Calculated properties

orthorhombic Ni2SnSeS3 (Amm2, #38) was studied in DFT (r2SCAN), where its largest atom-resolved magnetic moment equals 1.28 μ_B, its magnetisation μ0M equals 0.00 T and its ferromagnetic stabilization energy relative to the lowest competing magnetic order equals -320 meV per magnetic atom.
monoclinic ScCrF5 (scandium chromium fluoride) (C2/c, #15) was studied in r2SCAN+U, where its mass density equals 3.36 g cm⁻³ and its formation energy with respect to competing phases equals 31 meV per atom.
orthorhombic Cs2CrBr2Cl2 (Cmce, #64) was studied in DFT-PBE, where its magnetization M equals 0.57 μB per atom.
Within hybrid DFT (HSE06), cubic WTc2Si (tungsten technetium silicide) (Fm-3m, #225) is found to have a theoretical electronic band gap of 0.00 eV.
tetragonal KBiFe2O5 (potassium bismuth iron oxide) (P4/mmm, #123) was studied in r2SCAN+U, where its mass density equals 6.23 g cm⁻³ and its formation energy with respect to competing phases equals 12 meV per atom.
orthorhombic YTh2SiN5 (Pna2_1, #33) (gap: G0W0, wavelength: 589, thickness: 500) was studied in an independent-particle absorption spectrum (r2SCAN, shifted to G0W0's gap), where its theoretical blueshift of the optical absorption onset from the electronic band gap equals 0.18 eV, its RI at 589 nm equals 2.78 and its birefringence Δn at 589 nm equals 0.027.
cubic FeNbO4 (iron niobium oxide) (F-43m, #216) was studied in DFT-PBE, where its largest atom-resolved magnetic moment equals 3.52 μ_B, its magnetisation μ0M equals 0.00 T and its ferromagnetic stabilization energy relative to the lowest competing magnetic order equals -49.6 meV per magnetic atom.
NaEuCl3 (R3c) was studied in r2SCAN+rVV10, where its mass density equals 3.40 g cm⁻³, its formation energy with respect to competing phases equals 62 meV per atom and its cohesion energy equals 3.99 eV atom⁻¹.